First-principles data

orthorhombic ordered CdSe₀.₆Te₀.₄ (Imm2, #44), (100) face, 4.5 Å film by PET-OMat-S+D3(BJ) (machine-learned potential) → surface formation energy 0.4 J/m^2
monoclinic Ag₂PdSn (P2₁/m, #11), (010) face, 9.4 Å film by SevenNet-l3i5 (machine-learned potential) → surface formation energy 0.6 J/m^2
MoPt2 (Immm), (010) surface, 9.8 Å film by PBEsol → surface formation energy 3.1 J/m^2
L11 NiCu, (10-10) face, 3.6 Å film by AM05 (remark: doubtful: it includes the strain energy of another functional's geometry) → surface formation energy 2.7 J/m^2
orthorhombic CoFe (Cmmm, #65), (100) face, 7.0 Å film by r2SCAN (remark: doubtful: it includes the strain energy of another functional's geometry) → surface formation energy 2.8 J/m^2
MnP-type NiSi, (001) face, 5.6 Å film by PBEsol (remark: doubtful: it includes the strain energy of another functional's geometry) → surface formation energy 2.1 J/m^2
orthorhombic PtPdSi₂ (Pmn2₁, #31), (100) face, 5.3 Å film by MACE-MPA-0 (machine-learned potential) → surface formation energy 1.4 J/m^2
zinc-blende BSb, (110) face, 7.5 Å film by r²SCAN+rVV10 (remark: doubtful: it includes the strain energy of another functional's geometry) → surface formation energy 1.5 J/m^2
MoSi2-type Cr₂Al, (110) face, 10.3 Å film by LDA (remark: doubtful: it includes the strain energy of another functional's geometry) → surface formation energy 2.7 J/m^2
B2 PdAl (Pm-3m), (110) surface, 4.4 Å film by RPBE → surface formation energy 1.1 J/m^2
YAgTe2 (P-421m), (100) surface, 13.8 Å film by MACE-MPA-0 (machine-learned potential) → surface formation energy 0.4 J/m^2
trigonal Li₂F (P-3m1, #164), (11-20) face, 4.3 Å film by RPBE (remark: doubtful: it includes the strain energy of another functional's geometry) → surface formation energy 0.4 J/m^2
tetragonal ordered In₀.₆Ga₀.₄P (I-4m2, #119), (100) face, 6.1 Å film by PBE → surface formation energy 0.7 J/m^2
monoclinic ordered In₀.₅Al₀.₅Sb (Cm, #8), (010) face, 11.5 Å film by PET-OMat-S (machine-learned potential) → surface formation energy 0.2 J/m^2
rhombohedral ZnSiN₂ (R3m, #160), (11-20) face, 4.6 Å film by LDA (remark: doubtful: it includes the strain energy of another functional's geometry) → surface formation energy 2.0 J/m^2
trigonal ordered In₀.₂₅Al₀.₇₅P (P3m1, #156), (11-20) face, 5.9 Å film by PBE → surface formation energy 0.7 J/m^2
B20 ReSi, (001) face, 9.5 Å film by PBEsol → surface formation energy 2.7 J/m^2
rhombohedral SiTiN₂ (R-3m, #166), (11-20) face, 4.2 Å film by LDA (remark: doubtful: it includes the strain energy of another functional's geometry) → surface formation energy 3.0 J/m^2
hcp Zn (P63/mmc), (11-20) surface, 9.2 Å film by CHGNet 0.3.0 (machine-learned potential) → surface formation energy 0.4 J/m^2 [observed: Zn (P63/mmc): mean surface energy = 0.83 J/m² (solid at melting point)]
orthorhombic Ga₂AlAs₃ (Imm2, #44), (010) face, 6.1 Å film by PET-OMAD-S (machine-learned potential) → surface formation energy 0.7 J/m^2
WMoSi4 (Cmmm), (010) surface, 15.6 Å film by RPBE (remark: doubtful: it includes the strain energy of another functional's geometry) → surface formation energy 2.3 J/m^2
tetragonal Sr₂ZrTiO₆ (I4/m, #87), (100) face, 5.6 Å film by PBE (remark: doubtful: it includes the strain energy of another functional's geometry) → surface formation energy 0.9 J/m^2
rhombohedral ordered Mg₀.₅Zn₀.₅O (R-3m, #166), (10-10) face, 5.3 Å film by PBE → surface formation energy 1.5 J/m^2
orthorhombic ZrGeO₄ (Cmmm, #65), (010) face, 6.8 Å film by PBE → surface formation energy 0.7 J/m^2